A sheet of Hf2MoTiS8 was studied in DFT (PBE), where its density of states within about 0.2 eV of the Fermi level equals 0.496 states/eV per atom, its spin polarisation near the Fermi level equals 6.89 % and its largest spin moment on one atom equals 0.222 μB.
Within RPBE, La3 N3 O4 Sn2 (space group Immm) is found to have a computed smallest direct gap of 1.264 eV.
Within rev-vdW-DF2, Re2SeTe3 (space group P3m1) (on the lattice of W2SeTe3) is found to have a mean distance to the nearest neighbour of 2.650 Å and a mean distance from the Re site to its 6 nearest neighbours of 2.667 Å.
Hg1 S4 Zn3 (space group P3m1) was studied in DFT (PBE), where its volume equals 21.4 Å³/atom.
K2 Se4 Si1 Zn1 (space group I-4) was studied in PET-MAD-S 1.6 (machine-learned potential), where its lowest optical phonon at the zone centre (negative if imaginary) equals 47.41 cm⁻¹.
In2GaAlO6 (space group P-6m2) (at 8 GPa) was studied in r2SCAN meta-GGA, where its volume equals 10.8 Å³/atom.
Within PBE0, Ta2O5 (space group C2/m) (+2% biaxial strain in the (100) plane) is found to have a computed band gap of 5.32 eV. Measurements on unstrained Ta2O5 (phase not stated) find a band gap of 4.0 eV (approximate).
Within r2SCAN meta-GGA, W3C (space group Pnma) (-0.8% biaxial strain in the (010) plane) is found to have a volume of 12.9 Å³/atom.
In2 N1 P1 (space group R-3m) was studied in DFT (PBE), where its density of states within about 0.2 eV of the Fermi level equals 0.284 states/eV per atom.
Al2 N7 Sc2 Y3 (space group R3m) (biaxially strained by -0.5% in the (0001) plane) was studied in DFT (PBE), where its energy relative to the unstrained cell equals 0.822 meV/atom and its mean in-plane stress, positive in tension equals -2.090 GPa.
C3 Nb1 Ta2 (space group Immm) was studied in revPBE, where its density of states within about 0.2 eV of the Fermi level equals 0.311 states/eV per atom.
RbO3Cl (space group R3m) was studied in DFT-LDA, where its computed smallest direct gap equals 4.879 eV.